Simulation summary

At the r2SCAN level, a Zn atom (bonded to 3 O; to 4 O without the defect; 3.12 Å from the defect) at interstitial H (charge -1; as a hydroxyl; nearest metals Zn at 2.5 Å, Zn at 2.6 Å, Ga at 2.7 Å, In at 2.7 Å and In at 2.8 Å) in amorphous In-Ga-Zn oxide (In:Ga:Zn = 5:1:6) (remark: such values missed their lab check; a learned potential made the glass; it may ionize in a larger cell; metals trap two of the electrons, and in HSE06 such forms are almost never as stable as charge +1; includes a lasting rearrangement of the glass) shows a C_Q (e²qQ/h) of ⁶⁷Zn of 28.7 MHz and an electric field gradient asymmetry parameter of 0.35.

At the r2SCAN level, an O atom (bonded to 2 In, 1 Ga and 1 Zn; to 1 In, 1 Ga and 1 Zn without the defect; 2.66 Å from the defect) at an O vacancy holding one H (charge -1; as H on metal; the missing O was bonded to 2 In and 1 Ga; nearest metals Ga at 1.6 Å, In at 1.6 Å, In at 2.8 Å, Ga at 3.2 Å and Zn at 3.5 Å) in amorphous multicomponent oxide with In, Ga and Zn cations in a mole ratio of 2:1:2 (remark: not checked against measurements; a learned potential made the glass; it may ionize in a larger cell; metals trap two of the electrons, and in HSE06 such forms are almost never as stable as charge +1; without the cell's charged background, about 0.2 eV higher per unit of positive charge; with the core hole its sign may differ) shows an initial-state O 1s core-level shift (CLS) from the mean O binding energy in the defect-free film of 0.07 eV and an O 1s binding energy shift without final-state effects, relative to the same atom in the absence of the defect of 0.44 eV.

At the DD-PBE0 on HSE06 geometries level, Os on Ga's site in wurtzite GaN [P63mc] (charge +2, spin 1/2, about Cs symmetry, nucleus: Ga with 4 N at 1.91 to 2.06 Å, 3.17 Å from the atom with the most spin, mean of 2 alike) shows an e²qQ/h for ⁶⁹Ga of 36.5 MHz and a spin-up minus spin-down electron count in the atom's Voronoi cell of 0.012 electrons.

According to r2SCAN, decohesion at a (001) layer of phosphorus atoms substituting for silicon in MoSi2 [I4/mmm, tetragonal] (C11b-type structure, P coverage 2.44 nm⁻² (1 per 4 in-plane primitive cells), neutral supercell, cut across a 1.33 Å interplanar gap, both faces Si-terminated) has a decohesion stress at 0.25 Å opening without atomic relaxation of 26.7 GPa, a decohesion stress at 0.45 Å opening without atomic relaxation of 33.3 GPa, a decohesion stress at 0.56 Å opening without atomic relaxation of 34.1 GPa, a decohesion stress at 0.65 Å opening without atomic relaxation of 33.7 GPa, a decohesion stress at 0.9 Å opening without atomic relaxation of 29.3 GPa and a decohesion stress at 1.4 Å opening without atomic relaxation of 15.9 GPa.

At the r2SCAN with semicore states level, an O atom (bonded to 1 Ga and 3 Zn at 1.84 to 2.48 Å) in amorphous multicomponent oxide with In, Ga and Zn cations in a mole ratio of 1:1:4 (quenched structure 6, no defects) (remark: such values missed their lab check; a learned potential made the glass; the sign means little, as η is near 1) shows a ¹⁷O quadrupolar coupling constant C_Q of 3.35 MHz.

According to r2SCAN+rVV10 on r2SCAN geometries, the recoil ejection of HfS from the surface of reconstructed clean m-HfO2(001) surface, subsequently with S substituted for O at 8.5 nm⁻² (collective outward-normal kick to HfS including bridging ligands, 2 Hf-O, 3 Hf-S and 1 S-Hf surface bonds, Hf 1.38 Å below the highest atom, 1.06 nm² cell, 0 K) (remark: not checked against measurements) has an unrelaxed binding energy of HfS (cost of removal as a neutral unit, all atoms fixed) of 15.21 eV.

According to HSE06 (partly with r2SCAN force constants) + T-matrix and Boltzmann transport, a carbon atom occupying an oxygen lattice site in rutile SnO2 (1 × 10²⁰ cm⁻³ defects in the -1 charge state, 1 unpaired electron each, at 300 K in the relaxation time approximation, excluding scattering by free carriers) (remark: the same calculation in r2SCAN missed its lab check on dopants that give free carriers; the defect's scattering is probably a little low; leaves out scattering by the defect's spin or reorientation) has a frequency below which phonons contribute 50% of κ_L of 2.9 THz and a phonon mean free path at 50% cumulative thermal conductivity of 84 nm.

According to PBEsol, the band of the antisymmetric W-Cl stretch of Cl bonded to Mo and W (one mode per cell) at the reacting site before the step WCl4* → WCl3* + Cl* (earlier: WCl5 dissociates at its bond to Cl) on bare Mo(110) (1.1 nm² cell) (remark: such values missed their lab check in r2SCAN+rVV10) has a vibrational frequency in the harmonic approximation of 311 cm^-1.

According to BEEF-vdW on rev-vdW-DF2 geometries, an ordered monolayer of the carboxylic acid C12H22O2 (R-COOH → RCOO* + ½ H2, R = undec-10-enyl) on (111) face of bare aluminum (molecular coverage 3.63 nm⁻², 1 per periodic cell) (remark: not checked against measurements; a thicker slab binds a little more weakly) has a monolayer formation energy per molecule from the uncoated substrate and the vapor (negative values favorable) of -2.31 eV.

According to r2SCAN+rVV10//rev-vdW-DF2, the reaction Rh(MeCp)(chd)(g) + 12 HCOOH(g) → Rh(s) + C6H6(g) + 18 CO(g) + 21/2 H2(g) + 6 H2O(g) (chd: 1,3-cyclohexadiene) (remark: this method missed its lab check, putting depositions too far uphill) has a ΔE_elec of reaction of 20.82 eV, a reaction free energy at 200 °C with each gas at 1 bar of 2.45 eV, a reaction free energy at 300 °C with each gas at 1 bar of -0.72 eV and a reaction free energy at 400 °C with each gas at 1 bar of -3.89 eV.

According to PBE0-D3(BJ)//ωB97X-D3(BJ), an intermediate of the gas-phase protolysis Ru(CH3)Cp(CO)2 + CH3OH → Ru(CH3O)Cp(CO)2 + CH4 (singlet, in which the incoming O or N is bound to a CO's carbon) (remark: not checked against measurements) has a H(298 K) − ΣH(free reactants, 298 K) of 41.3 kJ mol⁻¹.

At the ωB97M-V/C-PCM//B3LYP-D4 level, the breaking of the silicon-silicon bond in SiF3-SiH(SiH3)2 (a molecular model of silicon) by the F⁻ ion in water (microsolvated by 3 extra waters, 1 mol/L etchant, associative route) (remark: this method missed its lab check) shows a Gibbs energy change from the separated reactants to the first intermediate (adduct) at 25 °C of -28.5 kJ mol⁻¹, a G(TS2) − ΣG(isolated reactants) for the Si–O bond-forming step at 25 °C of -15.2 kJ mol⁻¹, a ΔG(separated reactants → adduct Int2) at 25 °C of -16.8 kJ mol⁻¹, a relative Gibbs energy of transition state 3 (separated reactants = 0), Si–Si bond cleavage, 25 °C of 21.3 kJ mol⁻¹, a ΔG(isolated reactants → IM3) at 25 °C (bond broken and new group on the center in IM3) of 3.8 kJ mol⁻¹ and a Gibbs free energy of the product complex relative to the separated reactants at 25 °C of -128.5 kJ mol⁻¹.

According to RPBE on rescaled r2SCAN geometries, an unsupported (111) film with a thickness of 1.19 nm, made of Ag [Fm-3m, cubic] (5 atomic planes, ordered array of 6.9 H adatoms per nm² on the upper surface, at 300 K, current flow in the [1-21] direction) (remark: not checked against measurements) has a Sharvin conductance per unit width of 9.85 G₀/nm, a ballistic conductance per unit cross-sectional area of 0.628 ×10¹⁵ S/m², an area-normalized ballistic conductance relative to bulk of 0.757, a σ/σ_bulk in the constant relaxation time approximation with τ = τ_bulk of 0.555 and a ballistic conductance relative to the clean film along the same crystal direction of 0.743.

According to RPBE, Ru at the coincidence-site interface formed by joining Ir(111) to Ti(0001) (1.02 nm² of interface per solute atom, supercell with 16:13 surface cells, rotation angle 13.9°, in-plane strains in Ti of 2.7% and 2.7%) (remark: the same calculation in r2SCAN missed its lab check; an idealized interface, with no sites tried inside the Ti; the interface's composition is only metastable; a lower structure may exist; the conductor would break within itself first) has a Rice-Wang change in work of separation per solute atom, solute on the Ir fracture surface (negative if embrittling) of -0.12 eV.

At the r2SCAN molecular dynamics level, the recoil ejection of H from the surface of surface obtained by adding 9.1 H atoms per nm² to bare Cu(111) (outermost surface H, 3-fold coordinated to Cu, one run after a 2.72 eV kick straight out along the normal, lateral cell area 0.66 nm², 0 K) shows a largest force drawing H back toward the surface of 1.99 eV/Å, a H height change z − z_0 at the peak restoring force of 0.89 angstrom, a zenith angle of the direction of travel as the ejected H clears the surface of 4 °, an in-plane E_k of the H recoil as it escapes the surface of 0.00 eV, a slab KE as H clears the surface of 0.01 eV and a maximum displacement magnitude among slab atoms when the H recoil has just cleared the surface of 0.03 angstrom.

At the HSE06 level, a Ge dangling bond back-bonded to three Ge atoms near the GeO2/Ge(110) interface (0.9 Å into the Ge from interface 1, total charge 0, reaction: Ge• + H2 → Ge-H + H) (remark: one path at one site in one model; the released atom ends up bonded, not free; may include a change elsewhere in the stack; not checked against measurements) shows a barrier for the forward reaction of 0.93 eV, a back-reaction barrier, E_b,rev of 0.79 eV and a reaction energy of 0.14 eV.

At the r2SCAN level, cleavage on the (01-12) plane of Pd2Al3 [P-3m1] (D513 structure, cut between atomic planes 1.93 Å apart, with Pd and Al outermost on both sides) (remark: the indices depend on the axes' setting, which may be turned 180° about c from the usual one) shows a decohesion energy without relaxation at a separation of 1.4 Å beyond the equilibrium interplanar spacing of 2.442 J/m^2, a decohesion energy without relaxation at a separation of 1.9 Å beyond the equilibrium interplanar spacing of 2.948 J/m^2, a decohesion energy without relaxation at a separation of 2.6 Å beyond the equilibrium interplanar spacing of 3.275 J/m^2, a decohesion energy without relaxation at a separation of 3.6 Å beyond the equilibrium interplanar spacing of 3.384 J/m^2 and an unrelaxed W_sep at large separation of 3.408 J/m^2.

According to rev-vdW-DF2, the band of the antisymmetric C-H stretch of CH3 bonded to Si (2 modes per cell) at the reacting site after the step SiH3CH3(g) → SiH3* + CH3* (at the two atoms of one dimer (bare Si and bare Ge)) on otherwise H-covered Si(001)-2×1 (2.4 nm² cell) (remark: the product may have lower forms) has an intensity-weighted band centre (harmonic) of 3005 cm^-1.

According to r2SCAN+rVV10//rev-vdW-DF2, COOH on Ru(10-15) precovered with C7H11 (2,4-dimethylpentadienyl) at 1.2 per nm² (1.69 nm² cell, dmpd: 2,4-dimethylpentadienyl) (remark: the same calculation in rev-vdW-DF2 missed its lab check on clean surfaces; the clean surface's cell may differ in width) has an adsorption energy relative to that on the clean surface (positive = destabilized) of 0.06 eV.

At the optB88-vdW on rev-vdW-DF2 geometries level, an ordered monolayer of the sulfonic acid C6H6O3S (R-SO3H → RSO3* + ½ H2, R = phenyl) on (111) face of bare iridium (molecular coverage 4.49 nm⁻², 2 per periodic cell) (remark: not checked against measurements; a thicker slab probably binds a little more strongly) shows a monolayer formation energy per molecule from the uncoated substrate and the vapor (negative values favorable) of -1.36 eV.

According to HSE06, a strontium atom occupying a hafnium lattice site in 1T-HfS2 has a (2+/0) defect level above the top of the valence band of 0.60 eV, a (2+/0) defect level below the bottom of the conduction band of 1.27 eV, a (0/2-) defect level above the top of the valence band of 0.84 eV and a (0/2-) defect level below the bottom of the conduction band of 1.03 eV.

At the PBEsol level, the band of the bend of OH bonded to Si (mixed with the Si-O stretch of OH bonded to Si; motion of the slab's own bonds; one mode per cell) at the reacting site before the step O-MoCl4* + H2S → O-MoCl3(SH)* + HCl (earlier: MoCl5 binds at O-H and loses Cl as HCl) on SiO2(101) (α-cristobalite, 4.9 single silanols/nm²) (1.6 nm² supercell) (remark: such values missed their lab check in r2SCAN+rVV10) shows a vibrational frequency in the harmonic approximation of 981 cm^-1.

At the r2SCAN ΔSCF on r2SCAN+rVV10 geometries level, an O atom (bonded to H and C; donating an H bond to O) of intact adsorbed hexafluoroacetylacetone (enol) on clean Cu2O(111) (adsorbate coverage of 0.81 per nm²) (remark: not checked against measurements; another termination may be more stable; the surface is metastable, as it has a lower form; includes a rearrangement of the slab; at best metastable, as a reacted form is lower) shows a core-level O 1s binding-energy shift relative to O bonded to H and C in gaseous Hhfac of -2.78 eV, an initial-state part of the O 1s shift (relative to O bonded to H and C in gaseous Hhfac) of -1.32 eV and a final-state (screening) part of the O 1s shift (relative to O bonded to H and C in gaseous Hhfac) of -1.46 eV.

At the HSE06 level, a substitutional sulfur atom next to a substitutional silicon atom in diamond-cubic Ge [Fd-3m, cubic] (at the measured lattice, charge +1, spin 1/2, about Cs symmetry, nucleus: Ge with 3 Ge at 2.42 Å, with the most spin) shows a spin-up minus spin-down electron count in the atom's Voronoi cell of 0.483 electrons, an integrated s spin density inside the atomic PAW sphere of 0.050 electrons, a p-orbital spin population in the atom's PAW sphere of 0.227 electrons and a d-orbital spin population in the atom's PAW sphere of -0.001 electrons.

According to r2SCAN on r2SCAN+rVV10 geometries, a C atom (in C2H6Al; bonded to 3 H and Al, and to W of the surface) of the adsorbed product of the step AlHMe2 → AlMe2* + H* on bare W(110) (coverage 0.88 per nm²) (remark: the product may have lower forms) has a ground-state q_Bader(C) of -0.76 e, a net Bader charge of the core-ionized carbon atom, core-hole charge included of -1.40 e and an adsorbate's uptake of Bader electrons in response to core ionisation (overstates the charge transfer) of 0.66.

At the LAK with a full core hole on r2SCAN geometries level, a random O atom in amorphous multicomponent oxide with In, Ga and Zn cations in a mole ratio of 2:1:3 (pristine structure) (remark: such values missed their lab check; a learned potential made the glass) shows an onset energy E_onset of the O K absorption edge at 0.25 Mb (average of the 5 sites with a first coordination shell of 2 In, 1 Ga and 1 Zn, 1 eV broadening, calibrated against the measured ZnO peak) of 532.11 eV, an O K-edge XANES onset at 0.25 Mb (mean of the 8 sites with 2 In and 2 Zn nearest neighbours, broadened by 1 eV, energy scale aligned to the measured ZnO peak) of 531.66 eV, an O K-edge XANES onset at 0.25 Mb (mean of the 6 sites with 3 In and 1 Zn nearest neighbours, broadened by 1 eV, energy scale aligned to the measured ZnO peak) of 531.68 eV, an onset energy E_onset of the O K absorption edge at 0.25 Mb (average of the 4 sites with a first coordination shell of 1 In, 1 Ga and 1 Zn, 1 eV broadening, calibrated against the measured ZnO peak) of 531.89 eV, an onset energy E_onset of the O K absorption edge at 0.25 Mb (average of the 11 sites with a first coordination shell of 1 In, 1 Ga and 2 Zn, 1 eV broadening, calibrated against the measured ZnO peak) of 532.34 eV and an O K-edge XANES onset at 0.25 Mb (mean of the 4 sites with 1 In and 3 Zn nearest neighbours, broadened by 1 eV, energy scale aligned to the measured ZnO peak) of 531.83 eV.

According to binary-encounter-Bethe (BEB) theory on G0W0 levels//ωB97X-D3(BJ), gaseous FeCp(NH2) (name: amido(cyclopentadienyl)iron) (remark: not checked against measurements) has a σ_ion (total, electron impact, 50 eV) of 17.5 Å², a σ_ion (total, electron impact, 70 eV) of 18.7 Å², a σ_ion (total, electron impact, 100 eV) of 18.4 Å², a σ_ion (total, electron impact, 200 eV) of 15.2 Å², a σ_ion (total, electron impact, 500 eV) of 9.24 Å² and a σ_ion (total, electron impact, 1000 eV) of 5.71 Å².

At the r2SCAN level, a Zn atom (neighbours O at 1.90, 1.98, 2.03 and 2.04 Å; nearest metal Zn at 2.69 Å) in amorphous In-Ga-Zn oxide (In:Ga:Zn = 1:3:6) (defect-free, quenched sample 7) (remark: not checked against measurements; a learned potential made the glass) shows an initial-state Zn 1s core-level shift (CLS) from the mean Zn binding energy in the defect-free film of 0.45 eV.

According to rev-vdW-DF2//r2SCAN+rVV10, the reaction MgCp2 → Mg(C5H5)* + C5H5* (dissociative adsorption) on clean TiN(100) (surface cell area 1.16 nm²) (remark: r2SCAN+rVV10 missed its lab check on barriers; a higher saddle may lie on the way; a lower path may exist; a structure isn't fully relaxed; the saddle covers only a later part of the step; the saddle may be that of another motion) has an energy barrier measured from the start of the path of 0.49 eV, a TS energy vs. separated reactants of -0.38 eV and an effective energy barrier (largest climb from any state to any later state on the path) of 0.49 eV.

According to PBEsol, diffusion of the pair of substitutional Cu and a vacancy on Al sites along the coincidence interface of Al3Sc(111) with Ta-terminated WC-type TaN(0001) (commensurate 1:4 interface supercell, rotated 0°, TaN strained -1.6%/-1.6%) (remark: the same calculation in r2SCAN missed its lab check; an idealized interface) has a migration barrier along [10-1] of 1.19 eV, a migration barrier along [-12-1] of 1.19 eV, a lowest-direction migration energy relative to bulk of 0.03 eV and a migration barrier in the easiest direction minus the bulk's, plus the segregation energy of 0.65 eV.

According to r2SCAN on HSE06 geometries, an iridium atom occupying a titanium lattice site in rutile TiO2 (charge +1, spin 1, about D2h symmetry, nucleus: Ti with 6 O at 1.88 to 2.05 Å, 3.61 Å from the atom with the most spin, mean of 4 alike) (remark: not checked against measurements) has a ⁴⁷Ti quadrupolar coupling constant of -18.3 MHz.

At the r2SCAN+rVV10 level, the etch step *Ga + *SbH2 + HCl(g) → *Ga-Cl + SbH3(g) (HCl turning SbH2 into SbH3; once the site has reacted with 2 HCl) on clean GaSb(110) surface (1.58 nm² supercell) shows a bond length d_Ga–Cl in the product for the bond formed in the reaction of 2.17 angstrom.